First-principles data

optB88-vdW predicts that a neutral Nb self-interstitial in trigonal Nb₁₀Si₆C (P3̄1m, No. 162) (cell size N_atoms = 34) has a near-Fermi-level density of states (DOS, window half-width ≈ 0.4 eV) of 0.498 states/eV per atom.
DFT-r2SCAN predicts that a neutral Zr-on-Ni antisite defect in trigonal Zr₃PtNi₂Zn₃ (P31m, No. 157) (cell size N_atoms = 27) has a near-Fermi-level density of states (DOS, window half-width ≈ 0.4 eV) of 0.648 states/eV per atom.
DFT-r2SCAN gives an Al substitutional on Mg in tetragonal Mg₂Sc₂Ir₄B (I4/mmm, No. 139) (1 in every 8 substituted) a near-Fermi-level density of states (DOS, window half-width ≈ 0.4 eV) of 0.268 states/eV per atom.
DFT-HSE06 gives trigonal Nb₃MoCo₈ (P3m1, No. 156) a near-Fermi-level density of states (DOS, window half-width ≈ 0.4 eV) of 0.529 states/eV per atom, a spin polarization near the Fermi level of -8.02 % and a largest local magnetic moment (spin contribution) of 2.171 μB.
DFT (LDA) gives cubic LaYZnAl (F4̄3m, No. 216) a near-Fermi-level density of states (DOS, window half-width ≈ 0.4 eV) of 0.763 states/eV per atom.
DFT (LDA) gives a Ga substitutional on Sn (4-fold site) in rhombohedral Au₂AgSn₄ (R3̄m, No. 166) (6.25% Ga doping) a near-Fermi-level density of states (DOS, window half-width ≈ 0.4 eV) of 0.392 states/eV per atom.
DFT-r2SCAN predicts that a neutral Ti vacancy in Hf2Ti3Rh (R-3m) (24-atom cell) has a near-Fermi-level density of states (DOS, window half-width ≈ 0.4 eV) of 1.187 states/eV per atom.
r2SCAN+SOC predicts that an In substitutional on Si in tetragonal Rh₃Si (I4/mcm, No. 140) (1 in every 8 substituted) has a near-Fermi-level density of states (DOS, window half-width ≈ 0.4 eV) of 0.830 states/eV per atom.
DFT-PBEsol predicts that Mo4Co3 (P6/mmm) has a near-Fermi-level density of states (DOS, window half-width ≈ 0.4 eV) of 1.106 states/eV per atom, an arithmetic mean of the Voigt and Reuss shear moduli of 128.7 GPa, a Hill Young's modulus EH of 336.4 GPa, an elastic stiffness constant C11 of 460.8 GPa, an elastic stiffness constant C12 of 248.7 GPa and an elastic stiffness constant C13 of 147.8 GPa.
r2SCAN+SOC gives an Au substitutional on Pd in tetragonal BaPdRhGe₂ (I4̄m2, No. 119) (1 in every 5 substituted) a near-Fermi-level density of states (DOS, window half-width ≈ 0.4 eV) of 0.604 states/eV per atom.
TASK predicts that ZrNi8Zn3 (P3m1) has a near-Fermi-level density of states (DOS, window half-width ≈ 0.4 eV) of 0.912 states/eV per atom.
DFT-HSE06 gives antiperovskite Ca₃GeN a near-Fermi-level density of states (DOS, window half-width ≈ 0.4 eV) of 0.544 states/eV per atom.
r2SCAN+D3(BJ) predicts that a neutral Se vacancy (next to 1 Ta and 2 W) in monoclinic TaW₂S₄Se₂ (Cm, No. 8) (cell size N_atoms = 27) has a near-Fermi-level density of states (DOS, window half-width ≈ 0.4 eV) of 0.380 states/eV per atom.
r2SCAN+rVV10 gives P substituting for S (next to 1 Cu and 3 Ti) in Cu2CoTi3S8 (R-3m) (1 in 16) a near-Fermi-level density of states (DOS, window half-width ≈ 0.4 eV) of 0.327 states/eV per atom, a spin polarization near the Fermi level of 30.99 %, a net spin magnetic moment per cell of 0.855 μB and a largest local magnetic moment (spin contribution) of 0.584 μB.
DFT-PBEsol gives CaMgZn2Al (I-4m2) a near-Fermi-level density of states (DOS, window half-width ≈ 0.4 eV) of 0.490 states/eV per atom.
DFT-PBEsol gives Ta2CN (P-6m2) a near-Fermi-level density of states (DOS, window half-width ≈ 0.4 eV) of 0.499 states/eV per atom.
DFT-PBEsol gives hexagonal Au₃Ag (P6₃/mmc, No. 194) (remark: doubtful) a near-Fermi-level density of states (DOS, window half-width ≈ 0.4 eV) of 0.235 states/eV per atom.
HSEsol gives triclinic Sr₂N₂I (P1̄, No. 2) a near-Fermi-level density of states (DOS, window half-width ≈ 0.4 eV) of 0.233 states/eV per atom.
LAK gives orthorhombic La₂Ni₃AlGe₄ (C222, No. 21) a near-Fermi-level density of states (DOS, window half-width ≈ 0.4 eV) of 0.394 states/eV per atom.
DFT-PBEsol gives Cu5O8 (F-43m) a near-Fermi-level density of states (DOS, window half-width ≈ 0.4 eV) of 0.759 states/eV per atom, a spin polarization near the Fermi level of 45.26 %, an arithmetic mean of the Voigt and Reuss shear moduli of 34.57 GPa, a Hill Young's modulus EH of 94.96 GPa, an elastic stiffness constant C11 of 148.9 GPa and an elastic stiffness constant C12 of 113.3 GPa.
rev-vdW-DF2 gives cubic ordered Hf₀.₅Zr₀.₅V₂ (F4̄3m, No. 216) a near-Fermi-level density of states (DOS, window half-width ≈ 0.4 eV) of 1.853 states/eV per atom.
mBEEF predicts that a Si substitutional on Ge in orthorhombic MnFeGe (Pnma, No. 62) (25% Si doping) has a near-Fermi-level density of states (DOS, window half-width ≈ 0.4 eV) of 0.365 states/eV per atom, a spin polarization near the Fermi level of -29.46 %, a net spin magnetic moment per cell of 20.46 μB and a largest local magnetic moment (spin contribution) of 3.305 μB.
rev-vdW-DF2 gives Al substituting for Ge (8-fold site) in PdNi5PtGe4 (P3m1) (1 in 12) a near-Fermi-level density of states (DOS, window half-width ≈ 0.4 eV) of 0.546 states/eV per atom.
DFT-r2SCAN gives tetragonal SrMnP (P4/nmm, No. 129) a near-Fermi-level density of states (DOS, window half-width ≈ 0.4 eV) of 0.524 states/eV per atom, a spin polarization near the Fermi level of -31.88 % and a largest local magnetic moment (spin contribution) of 2.144 μB.
r2SCAN-L gives a Hf substitutional on Ti in tetragonal Ti₂Te (I4/mmm, No. 139) (1 in every 18 substituted) a near-Fermi-level density of states (DOS, window half-width ≈ 0.4 eV) of 0.886 states/eV per atom.
N12 predicts that a neutral Mo vacancy in tetragonal Ti₄MoNi (P4/mmm, No. 123) (cell size N_atoms = 24) has a near-Fermi-level density of states (DOS, window half-width ≈ 0.4 eV) of 1.369 states/eV per atom.
DFT-PBEsol predicts that a neutral Nb vacancy (site 2 of 5) in TaNb5As3P3 (Imm2) (48-atom cell) has a near-Fermi-level density of states (DOS, window half-width ≈ 0.4 eV) of 0.396 states/eV per atom.
DFT-PBEsol gives a Ta substitutional on Fe (next to 8 Fe) in cubic triiron aluminide (Fm3̄m, No. 225) (1 in every 24 substituted) a near-Fermi-level density of states (DOS, window half-width ≈ 0.4 eV) of 1.052 states/eV per atom, a spin polarization near the Fermi level of -12.10 %, a net spin magnetic moment per cell of 39.31 μB and a largest local magnetic moment (spin contribution) of 2.385 μB.
DFT-HSE06 gives a Fe substitutional on Cu in cubic TaCo₄Cu (F4̄3m, No. 216) (1 in every 4 substituted) a near-Fermi-level density of states (DOS, window half-width ≈ 0.4 eV) of 0.436 states/eV per atom, a spin polarization near the Fermi level of -14.01 %, a net spin magnetic moment per cell of 29.78 μB and a largest local magnetic moment (spin contribution) of 3.581 μB.
PBEsol+SOC predicts that tetragonal UIrSi₃ (I4mm, No. 107) (remark: doubtful) has a near-Fermi-level density of states (DOS, window half-width ≈ 0.4 eV) of 1.225 states/eV per atom, a largest local magnetic moment (spin contribution) of 1.424 μB and a maximum absolute m_orb over all atomic sites of 1.860 μB.
DFT-r2SCAN predicts that tetragonal Cu₄Zn₄Al (I4/mmm, No. 139) has a near-Fermi-level density of states (DOS, window half-width ≈ 0.4 eV) of 0.232 states/eV per atom.
DFT-HSE06 predicts that orthorhombic CaCuO₂ (Cmcm, No. 63) has a near-Fermi-level density of states (DOS, window half-width ≈ 0.4 eV) of 0.113 states/eV per atom.